Simulation summary

[DFT-r2SCAN] La2YFeSn [P4/mmm, no. 123]: EFG tensor eigenvalue V_zz for Fe = -7.21 ×10²¹ V/m², EFG asymmetry parameter η at the Fe site = 0.00, EFG tensor eigenvalue V_zz for Sn = 0.42 ×10²¹ V/m², EFG asymmetry parameter η at the Sn site = 0.00
[DFT-r2SCAN] YPt [Cmcm, no. 63]: EFG tensor eigenvalue V_zz for Y = 0.85 ×10²¹ V/m², EFG asymmetry parameter η at the Y site = 0.49
[r2SCAN+rVV10] Sr8PdCu2 [C2/m, no. 12]: EFG tensor eigenvalue V_zz for Pd = -2.43 ×10²¹ V/m², EFG asymmetry parameter η at the Pd site = 0.63, magnitude of the Pd quadrupole coupling constant = 38.7 MHz, highest NQR transition frequency for Pd = 10.9 MHz, EFG tensor eigenvalue V_zz for Cu = 2.73 ×10²¹ V/m², EFG asymmetry parameter η at the Cu site = 0.99
[DFT-r2SCAN] Zr2Ag3In3 [Pmmm, no. 47]: EFG tensor eigenvalue V_zz for Zr = 2.09 ×10²¹ V/m², EFG asymmetry parameter η at the Zr site = 0.79, magnitude of the Zr quadrupole coupling constant = 8.91 MHz, highest NQR transition frequency for Zr = 2.44 MHz